First-principles data

## Ba2CuUO6 (space group I4/mmm)
r2SCAN+U results
antiferromagnetic ordering temperature: 3.8 K
magnetic transition temperature (MFA): 6.8 K
Curie-Weiss temperature θ_CW: 2.7 K
magnon energy bandwidth: 6.0 meV
maximum spin wave speed c_max: 1.6 km/s

## FrLaZnTe₃ (space group Cmcm)
r2SCAN+rVV10 results
V_zz(Zn): -3.44 ×10²¹ V/m²
(V_xx − V_yy)/V_zz at the Zn site: 0.31
size of the Zn NMR quadrupolar coupling C_Q: 10.2 MHz
frequency of the uppermost Zn NQR line: 2.99 MHz

## C₁₂H₁₃N₃O₆ (space group P2₁)
r2SCAN+rVV10 results
CBM effective mass: 15.00 m_0

## Fe₆CoAl (space group P4/mmm)
r²SCAN results
hyperbolic bandwidth: 0.00 eV
mean imaginary part of the interband dielectric function from 800 to 2500 nm: 36

## CrFe7 (space group Fm-3m)
r²SCAN results
V/N: 12.2 Å^3/atom

## Sr₂GeSbAs (space group P2₁/m)
r2SCAN+rVV10 results
lightness (L*): 66
color coordinate a*: 1
color parameter b*: -3
metric chroma C*_ab: 3

## Ag₂Mg(SeO₃)₂ (space group C2/m)
r²SCAN results
electron effective mass for density of states calculations: 1.3 m_0
conduction band effective density of states N_c at 300 K: 3.9e+19 cm^-3
energy separation to the next conduction band: 2.03 eV
hole effective mass m_h*: 1.6 m_0
hole density-of-states effective mass: 2.4 m_0
300 K effective density of valence-band states N_V: 9.5e+19 cm^-3

## LaTiTaO₆ (space group C2)
HSE06 results
calculated band gap: 5.17 eV

## DyBi2O4Br (space group P4/mmm)
r²SCAN results
electron eff. mass (ab plane): 0.22 m_0
electron effective mass along c: 0.48 m_0

## NiH₄I₂O₁₀·6H₂O (space group P2₁/c)
r2SCAN+rVV10 results
shortest H–O distance: 0.97 Å
shortest I–O distance: 1.79 Å
shortest Ni–O distance: 2.04 Å

## Pd4SnSb3 (space group Imm2)
r²SCAN results
average QTAIM atomic volume of Pd: 18.7 Å3
average QTAIM atomic volume of Sn: 20.6 Å3
average QTAIM atomic volume of Sb: 22.7 Å3

## VMo₂Rh₉ (space group P4/mmm)
r²SCAN results
hyperbolic bandwidth: 0.00 eV
mean imaginary part of the interband dielectric function from 800 to 2500 nm: 76

## RbBaBiBr₆ (space group P-31c)
r2SCAN+rVV10 results
heat of formation: -1.62 eV/atom

## La2Pd3Ge4Si (space group P-4m2)
r²SCAN results
La 5d PDOS per atom integrated over occupied states: 2.1
centroid of the occupied La 5d PDOS (E_F = 0): -2.65 eV
La 4f PDOS per atom integrated over occupied states: 0.2
centroid of the occupied La 4f PDOS (E_F = 0): -1.90 eV
Pd 4d PDOS per atom integrated over occupied states: 9.2
centroid of the occupied Pd 4d PDOS (E_F = 0): -3.75 eV

## Na₂AuInCl₆ (space group P1)
r2SCAN+rVV10 results
heat of formation: -1.46 eV/atom

## Ba₃SnS₅ (space group I4/mcm)
r2SCAN+rVV10 results
elastic shear modulus: 24.9 GPa
Young's modulus (Y): 62.2 GPa
ν: 0.25
D_calc: 4.51 g/cm³
modulus of hydrostatic compression: 40.8 GPa
universal elastic anisotropy index: 0.45